Calculated properties

According to DFT-LDA, Al2PBi in R3m (remark: doubtful) has a density of states within about 0.2 eV of the Fermi energy of 0.055 states/eV per atom. According to BLYP, Pt2CoFe3 in P3m1 has a density of states within about 0.2 eV of the Fermi energy of 1.097 states/eV per atom, a DOS spin polarization near EF of -65.73 % and a largest local magnetic moment (spin contribution) of 2.803 μB. At the DFT (PBEsol) level, VNbN2 in Pmma (+1.5% biaxial strain in the (010) plane) shows a density of states within about 0.2 eV of the Fermi energy of 0.326 states/eV per atom. At the DFT (PBEsol) level, PdRuGe in P4/nmm (+1.5% biaxial strain in the (001) plane) shows a density of states within about 0.2 eV of the Fermi energy of 1.309 states/eV per atom and a largest local magnetic moment (spin contribution) of 0.000 μB. At the rev-vdW-DF2 level, NbSSe in P63mc (at 1 GPa) shows a density of states within about 0.2 eV of the Fermi energy of 0.955 states/eV per atom. At the DFT-LDA level, fluorite-type CoSi2 in Fm-3m (-2% biaxial strain in the (001) plane) shows a density of states within about 0.2 eV of the Fermi energy of 0.343 states/eV per atom and an average Fermi velocity of 7.405 10⁵ m/s. According to DFT (PBE), Al2WTi in I4/mmm has a density of states within about 0.2 eV of the Fermi energy of 0.545 states/eV per atom, an average Fermi velocity of 4.292 10⁵ m/s, an orientationally averaged unscreened plasma frequency of 4.547 eV, an in-plane Drude plasma frequency of 3.903 eV, an ωp ∥ c of 5.617 eV and an orientation-averaged ρλ product of 12.48 10⁻¹⁶ Ω m². At the DFT (PBEsol) level, HgS in P3121 (at 4 GPa) shows a density of states within about 0.2 eV of the Fermi energy of 0.392 states/eV per atom. At the DFT (PBEsol) level, ordered W0.5Mo0.5N in P-6m2 (+3.6% shear strain between [11-20] and [0001]) shows a density of states within about 0.2 eV of the Fermi energy of 0.449 states/eV per atom. According to PW91, Pb3C2Ge in P3m1 (+4.5% uniaxial strain along [0001]) has a density of states within about 0.2 eV of the Fermi energy of 0.317 states/eV per atom. At the DFT (PBEsol) level, Ni3Sn2Bi2 in C2/m shows a density of states within about 0.2 eV of the Fermi energy of 0.455 states/eV per atom. According to vdW-DF2, TiSi in Cmmm (+3% biaxial strain in the (100) plane) has a density of states within about 0.2 eV of the Fermi energy of 0.681 states/eV per atom and a half-trace of the in-plane stress tensor (compression negative) of 4.338 GPa. According to WC, Mo5W in C2/m has a density of states within about 0.2 eV of the Fermi energy of 0.587 states/eV per atom. According to DFT (PBEsol), a sheet of TiS2 has a density of states within about 0.2 eV of the Fermi energy of 0.124 states/eV per atom. At the vdW-DF-cx level, NbScSi in Fmmm (+2.25% shear strain between [001] and [010]) shows a density of states within about 0.2 eV of the Fermi energy of 0.575 states/eV per atom. According to WC, antiperovskite Sc3BPb (+1.5% shear strain between [110] and [001]) has a density of states within about 0.2 eV of the Fermi energy of 0.275 states/eV per atom. At the DFT (PBEsol) level, MnCoP in P-62m (+0.75% uniaxial strain along [1-100]) shows a density of states within about 0.2 eV of the Fermi energy of 0.591 states/eV per atom, a DOS spin polarization near EF of -22.14 %, a largest local magnetic moment (spin contribution) of 2.643 μB, an energy relative to the unstrained structure of 0.521 meV per atom and a σ (uniaxial, tension positive) of 2.104 GPa. According to DFT (r2SCAN), In2TeO in R-3m has a density of states within about 0.2 eV of the Fermi energy of 0.287 states/eV per atom and an average Fermi velocity of 5.272 10⁵ m/s. At the DFT (r2SCAN) level, ReZrS3Te in P3m1 (+2.4% biaxial strain in the (0001) plane) shows a density of states within about 0.2 eV of the Fermi energy of 0.624 states/eV per atom. According to DFT (PBE), W2TaTi in Pmmm has a density of states within about 0.2 eV of the Fermi energy of 1.219 states/eV per atom and an average Fermi velocity of 4.586 10⁵ m/s. At the DFT (PBEsol) level, NbWTaP3 in Cm shows a density of states within about 0.2 eV of the Fermi energy of 0.356 states/eV per atom. At the DFT (PBEsol) level, rock-salt ZrC in Fm-3m (+3% uniaxial strain along [001]) shows a density of states within about 0.2 eV of the Fermi energy of 0.157 states/eV per atom and an average Fermi velocity of 5.474 10⁵ m/s. According to rev-vdW-DF2, Sn2Pb2Au in Ccc2 (-1% biaxial strain in the (001) plane) has a density of states within about 0.2 eV of the Fermi energy of 0.503 states/eV per atom, an energy relative to the unstrained structure of 0.782 meV per atom and a half-trace of the in-plane stress tensor (compression negative) of -0.549 GPa. According to DFT (r2SCAN), β-H2CoO2 (-1.5% biaxial strain in the (0001) plane, other dimensions held) (remark: doubtful: the average over energy may be far from the value at the Fermi level itself, and can even change the other way) has a density of states within about 0.2 eV of the Fermi energy of 0.972 states/eV per atom.